First-principles data

(12-32) Hf2IrAl3 surface (space group R-3m)
functional: r²SCAN
work function: 3.98 eV

(20-21) Rh2Si surface (space group P-62m)
functional: r²SCAN
work function: 4.72 eV

(010) BiSc5Se4 surface (space group Immm)
functional: r²SCAN
work function: 3.00 eV

(21-30) Pd3Pb2Sb surface (space group P63/mmc)
functional: r²SCAN
work function: 4.38 eV

(100) Tl2Pd2O5 surface (space group P42/mmc)
functional: r²SCAN
work function: 5.76 eV

(11-22) K2Cu3Se3 surface (space group P63/mcm)
functional: r2SCAN+rVV10
work function: 3.34 eV

(221) Li2AgAu surface (space group Fm-3m)
functional: GGA-PBEsol
work function: 3.50 eV

(101) Pd3Se4 surface (space group C2/m)
functional: DFT-LDA
work function: 5.35 eV

(110) NaMg4Ag3Sb4 surface (space group P-43m)
functional: r2SCAN+rVV10
work function: 4.07 eV

VMnCoGa (space group F-43m), (110) surface
functional: r²SCAN
work function: 4.56 eV

(111) Ta5W4B2 surface (space group Cmmm)
functional: r²SCAN
work function: 4.68 eV

(11-20) CdAlGe3Si3AsS surface (space group R3m)
functional: r²SCAN
work function: 4.80 eV

CsLiYTe3 (space group Cmcm), (100) surface
functional: r2SCAN+rVV10
work function: 4.69 eV

(110) MnCoAs surface (space group F-43m)
functional: r²SCAN
work function: 4.45 eV

(321) Ta6PtAl surface (space group Pm-3)
functional: r²SCAN
work function: 3.96 eV

TaWSi4 (space group P4/mmm), (111) surface
functional: r²SCAN
work function: 4.10 eV

(20-21) VPt3 surface (space group P63/mmc)
functional: r²SCAN
work function: 5.06 eV

(101) CaCuNiO4 surface (space group Pnma)
functional: r²SCAN
work function: 6.00 eV

(11-20) WB3 surface (space group P-3m1)
functional: r²SCAN
work function: 4.83 eV

(110) FeIn surface (space group P4/mmm)
functional: r²SCAN
work function: 4.23 eV

(112) AuIr3O8 surface (space group Cmmm)
functional: r²SCAN
work function: 5.72 eV

(110) HfTi2Nb3 surface (space group Cmmm)
functional: GGA-PBEsol
work function: 3.78 eV

(104) Sc2ZrNb2Sn2H8 surface (space group P4/mmm)
functional: r²SCAN
work function: 3.98 eV

(110) NbOsSb surface (space group F-43m)
functional: r²SCAN
work function: 4.19 eV

(112) Sc3Ru4Sn surface (space group P4/mmm)
functional: r²SCAN
work function: 4.31 eV

Mg5Hf7Zr2N14 (space group C2/m), (171) surface
functional: r²SCAN
work function: 2.17 eV

Ta2PbC (space group P63/mmc), (0001) surface
functional: r²SCAN
work function: 4.62 eV

(210) K2IrTaO6 surface (space group Fm-3m)
functional: r²SCAN
work function: 4.45 eV

(001) ScTi2Ru3 surface (space group P4/mmm)
functional: r²SCAN
work function: 2.74 eV

(011) DyTaN2 surface (space group Pnma)
functional: r²SCAN
work function: 2.45 eV

(01-11) Li3Pd2Tl4 surface (space group P-3m1)
functional: r²SCAN
work function: 3.36 eV

(010) TlGe2Te3 surface (space group Imm2)
functional: r²SCAN
work function: 4.97 eV